{"formula": "Cd1 Cl1 Te1 Tl1", "sg": "P3m1, trigonal", "xc": "r²SCAN", "non-SOC r2SCAN band gap [eV]": 2.12}
{"formula": "Au1 Mg3 Pt1", "sg": "Fmmm, orthorhombic", "xc": "r²SCAN", "cell volume per atom [Å³ per atom]": 18}
{"formula": "Br6 In1 K1 Pb2", "sg": "R3, rhombohedral", "xc": "r²SCAN+rVV10 shifted to the HSE06 gap", "static refractive index n(0)": 2.10, "clamped-ion dielectric permittivity ε(∞)": 4.39, "n(589 nm)": 2.22, "zero-frequency electronic birefringence Δn(0)": 0.047, "birefringence at a wavelength of 589 nm": 0.055, "ν_d": 11}
{"formula": "In1 P2 Pd7 Sb2", "sg": "I4/mmm, tetragonal", "xc": "r²SCAN", "ρλ along the worst axis [×10⁻¹⁶ Ω m²]": 52.9}
{"formula": "Cu1 La1 Pt1 Sn2", "sg": "I-4m2, tetragonal", "xc": "r²SCAN", "cell volume per atom [Å³ per atom]": 23}
{"formula": "Cl4 In1 K1 Sn1", "sg": "I4mm, tetragonal", "xc": "r²SCAN+rVV10", "In–Cl nearest-neighbor distance [Å]": 2.64, "Sn–Cl nearest-neighbor distance [Å]": 2.69, "K–Cl nearest-neighbor distance [Å]": 3.06}
{"formula": "Pd1 Sc1 Zn3", "sg": "Pm-3m, cubic", "xc": "r²SCAN", "E_form [eV/atom]": -0.5}
{"formula": "Ca2 In1 Mn1 O5", "sg": "P21, monoclinic", "xc": "r²SCAN+U shifted to the HSE06 gap", "principal refractive index at 589 nm (8° from a)": 2.00, "refractive index at 589 nm for light polarized along b": 2.03, "principal refractive index at 589 nm (axis nearly normal to the ab plane)": 2.11}